Calculated properties

thermal ALD of TiSi onto the Si-terminated TiSi(210) substrate (b < c < a axis convention) from Ti(N(CH₃)₂)4, then Si₃H₈, doses: 10 Pa for 2 s then 100 Pa for 10 s, with 5 s purges / a mean-field microkinetic model on optB88-vdW//rev-vdW-DF2 (worse than guessing on published processes) (remark: this model missed its lab check; growth from the precursor alone may be false; the model has no sink for the precursor's carbon, so any that stays limits growth; saturation is unsure, as dense layers rebuild the surface; no growth of TiSi, with solid C favoured; that may be false, as this functional puts deposition too far uphill; not yet steady) / net growth per cycle of silicon at a deposition temperature of 200 °C 0.29 atoms/nm² / net growth per cycle of titanium at a deposition temperature of 200 °C 0.15 atoms/nm²
ZrSi₂ by thermal ALD from ZrI₄ (first pulse) and Si₃H₈ (second pulse) on the Si-terminated ZrSi₂(021) surface (axes c < a < b), doses: 10 Pa for 2 s then 100 Pa for 10 s, with 5 s purges / a mean-field microkinetic model on optB88-vdW//rev-vdW-DF2 (worse than guessing on published processes) (remark: this model missed its lab check; some by-products' volatility is assumed; no growth of ZrSi2; that may be false, as this functional puts deposition too far uphill) / net growth per cycle of silicon at a deposition temperature of 100 °C 0.00 atoms/nm² / net growth per cycle of zirconium at a deposition temperature of 100 °C 0.00 atoms/nm² / net growth per cycle of silicon at a deposition temperature of 200 °C 0.00 atoms/nm² / net growth per cycle of zirconium at a deposition temperature of 200 °C 0.00 atoms/nm² / net growth per cycle of silicon at a deposition temperature of 300 °C 0.29 atoms/nm² / net growth per cycle of zirconium at a deposition temperature of 300 °C 0.14 atoms/nm²
thermal ALD TiSi₂ (substrate: C49-TiSi₂(021) with a < c < b, termination: Si, pulse order: Ti(C₆H₆)₂, SiH₃N(CH₃)₂), doses: 10 Pa for 2 s then 100 Pa for 10 s, with 5 s purges / a mean-field microkinetic model on r²SCAN+rVV10//rev-vdW-DF2 (worse than guessing on published processes) (remark: this model missed its lab check; growth from the precursor alone may be false; the model has no sink for the precursor's carbon, so any that stays limits growth; no growth of TiSi2, with solid SiC favoured; that may be false, as this functional puts deposition too far uphill; the lack of growth may be false, as a ligand can't leave in the model) / net growth per cycle of silicon at a deposition temperature of 100 °C 0.00 atoms/nm² / net growth per cycle of titanium at a deposition temperature of 100 °C 0.00 atoms/nm² / net growth per cycle of silicon at a deposition temperature of 300 °C 0.00 atoms/nm² / net growth per cycle of titanium at a deposition temperature of 300 °C 0.00 atoms/nm²
thermal ALD of Ti₅Si₃ on Si/Ti-terminated Ti₅Si₃(0001) with the dosing sequence Ti(CH₃CH(CH₃)O)4 → SiCl₄ → H₂, doses: 10 Pa for 2 s then 100 Pa for 10 s then 100 Pa for 10 s, with 5 s purges / a mean-field microkinetic model on RPBE//rev-vdW-DF2 (worse than guessing on published processes) (remark: this model missed its lab check; the model has no sink for the precursor's carbon, so any that stays limits growth; some by-products' volatility is assumed; no growth of Ti5Si3; that may be false, as this functional puts deposition too far uphill; not yet steady) / net growth per cycle of silicon at a deposition temperature of 200 °C 0.00 atoms/nm² / net growth per cycle of titanium at a deposition temperature of 200 °C -0.0093 atoms/nm²